Formula & Symmetry & Case & Theory & Remark & Result \\
\hline
W & Im$\bar{3}$m, no. 229 & ordered Pd-for-W substitution (1 per 16 W sites), charge-neutral W$_{15}$Pd cell with Pm-3m symmetry, uniaxial tensile loading along [100], all other stress components relaxed to zero & RPBE & - & true stress at 15% elongation 20.4 GPa; true stress at 16.2% elongation 20.2 GPa; true stress at 17.5% elongation 19.0 GPa \\
Co & P6$_{3}$/mmc, no. 194 & one-dimensional strain normal to (11$\bar{2}$0), laterally clamped & GGA-PBEsol & past the first instability in PBEsol & true stress at 30% elongation 32.5 GPa; true stress at 33% elongation 32.6 GPa; true stress at 36% elongation 32.9 GPa; true stress at 39% elongation 33.1 GPa; true stress at 42% elongation 33.6 GPa; true stress at 45% elongation 34.2 GPa \\